HSE06 on r2SCAN geometries gives an O atom (bonded to 2 Ga and 1 Zn; 3.67 Å from the defect) at an O vacancy (charge +2; the missing O was bonded to 2 In and 1 Zn; nearest metals In at 2.2 Å, Ga at 2.4 Å, Zn at 2.7 Å, Ga at 3.0 Å and In at 3.0 Å) in amorphous InGaZnO4 (remark: such values missed their lab check; a learned potential made the glass) a quadrupole coupling C_Q of ¹⁷O of 5.88 MHz.